DFT results

According to MS2, Ag2CuAsTe4 (space group I-4) has a calculated energy gap of 0.00 eV.
According to DFT (LDA), Ba2Ga3Si (barium gallium silicide) (space group #191) (-1% equibiaxial strain in (11-20)) has an electronic DOS in a window of about ±0.4 eV centered on the Fermi energy of 0.485 states/eV per atom.
At the DFT (r2SCAN) level, the Ca-Mg-In-Zn compound Ca2MgIn3Zn6 (space group #107) shows an electronic DOS in a window of about ±0.4 eV centered on the Fermi energy of 0.351 states/eV per atom and a maximum zone-centre vibrational frequency of the computational cell of 221.7 cm^-1.
According to PET-OMat-S (machine-learned potential), Sc2NbSiO7 (space group Cm) (on the lattice of Sc2NbVO7) has a wavenumber of the lowest-lying optical phonon at the Brillouin zone centre (negative if imaginary) of 89.38 cm^-1.
According to DFT (r2SCAN), Al2InPAs2 (space group #44) (under an applied pressure of 1 GPa) (remark: without LO-TO splitting) has a maximum zone-center phonon frequency (no LO-TO splitting) of 438 cm^-1.
According to hybrid DFT (HSE06), wurtzite zinc sulphide (shear strain of +6.75% between the [1-100] and [0001] directions) has a wavenumber of the lowest-lying optical phonon at the Brillouin zone centre (negative if imaginary) of 72.47 cm^-1.
According to DFT (r2SCAN), NaLaSeTe (space group #166) has an enthalpy of formation of -1.79 eV per atom.
At the BEEF-vdW level, BaHfV2O8 (space group P-3m1) shows an isotropic shear modulus μ (Hill approximation) of 29.94 GPa, an isotropic Young's modulus in the Voigt–Reuss–Hill (VRH) scheme of 77.73 GPa, a c11 of 127.5 GPa, a c12 of 62.27 GPa and a c13 of 33.44 GPa.